Calculated properties

6-atom Co cluster on the bare ZrN(100) surface, energetically best mounded or standing shape / r2SCAN+rVV10 / shortest Co-Co distance within the cluster: 2.24 Å / shortest distance to a surface N atom: 1.91 Å / net Bader charge on the cluster: -1.02 e / net Hirshfeld spin moment on the cluster: 10.8 μB / adhesion energy against the free cluster frozen in this shape (positive if bound): 10.09 eV
6-atom Co cluster on the bare TaC(100) surface, most stable isomer lying flat on the surface / r2SCAN+rVV10 / shortest Co-Co distance within the cluster: 2.36 Å / shortest distance to a surface C atom: 1.86 Å / net Bader charge on the cluster: 0.19 e / net Hirshfeld spin moment on the cluster: 11.0 μB / adhesion energy against the free cluster frozen in this shape (positive if bound): 13.24 eV
a 3-atom Co cluster on bare GaN(10-10), lowest flat-lying form / r2SCAN+rVV10 / shortest Co-Co distance within the cluster: 2.25 Å / shortest distance to a surface N atom: 1.91 Å / net Bader charge on the cluster: 0.59 e / net Hirshfeld spin moment on the cluster: 5.4 μB / adhesion energy against the free cluster frozen in this shape (positive if bound): 5.70 eV
2-atom Co nanocluster on a single-layer 1T-PtSe2 nanosheet, energetically best mounded or standing shape / r2SCAN+rVV10 / shortest Co-Co distance within the cluster: 2.18 Å / shortest distance to a surface Se atom: 2.41 Å / net Bader charge on the cluster: 0.41 e / net Hirshfeld spin moment on the cluster: 4.2 μB / adhesion energy against the free cluster frozen in this shape (positive if bound): 2.29 eV
Co_3 cluster on α-cristobalite SiO2(101) functionalized with F at 4.9 per nm², most stable isomer lying flat on the surface / r2SCAN+rVV10 (remark: the flat form isn't level) / shortest Co-Co distance within the cluster: 2.18 Å / shortest distance to a surface O atom: 1.94 Å / net Bader charge on the cluster: 0.65 e / net Hirshfeld spin moment on the cluster: 5.1 μB / adhesion energy against the free cluster frozen in this shape (positive if bound): 1.09 eV
a 4-atom Co cluster on bare TiC(100), lowest heaped or upright form / r2SCAN+rVV10 / shortest Co-Co distance within the cluster: 2.28 Å / shortest distance to a surface C atom: 1.80 Å / net Bader charge on the cluster: 0.40 e / net Hirshfeld spin moment on the cluster: 7.5 μB / adhesion energy against the free cluster frozen in this shape (positive if bound): 7.51 eV
a 4-atom Co cluster on Pt(111), lowest flat-lying form / r2SCAN+rVV10 / shortest Co-Co distance within the cluster: 2.38 Å / shortest distance to a surface Pt atom: 2.46 Å / net Bader charge on the cluster: 1.63 e / net Hirshfeld spin moment on the cluster: 9.1 μB / adhesion energy against the free cluster frozen in this shape (positive if bound): 10.58 eV
Co cluster with 4 atoms on Ag(111), most stable isomer lying flat on the surface / r2SCAN+rVV10 / shortest Co-Co distance within the cluster: 2.34 Å / shortest distance to a surface Ag atom: 2.57 Å / net Bader charge on the cluster: 0.51 e / net Hirshfeld spin moment on the cluster: 8.7 μB / adhesion energy against the free cluster frozen in this shape (positive if bound): 5.68 eV
5-atom Co cluster on θ-TaN(0001) with a full layer of NH in the sites of the next N, energetically best mounded or standing shape / DFT (PBEsol) (remark: an idealized termination) / shortest Co-Co distance within the cluster: 2.04 Å / shortest distance to a surface N atom: 1.89 Å / net Bader charge on the cluster: 0.82 e / net Hirshfeld spin moment on the cluster: 5.3 μB / adhesion energy against the free cluster frozen in this shape (positive if bound): 6.25 eV
Co_4 adsorbed on pristine β-Mo2N(001), most stable isomer lying flat on the surface / DFT (PBEsol) / shortest Co-Co distance within the cluster: 2.34 Å / shortest distance to a surface N atom: 1.83 Å / net Bader charge on the cluster: -0.41 e / net Hirshfeld spin moment on the cluster: 5.0 μB / adhesion energy against the free cluster frozen in this shape (positive if bound): 10.78 eV
Co cluster with 6 atoms on Rh(111), energetically best mounded or standing shape / DFT (PBEsol) / shortest Co-Co distance within the cluster: 2.20 Å / shortest distance to a surface Rh atom: 2.42 Å / net Bader charge on the cluster: 0.95 e / net Hirshfeld spin moment on the cluster: 11.9 μB / adhesion energy against the free cluster frozen in this shape (positive if bound): 12.76 eV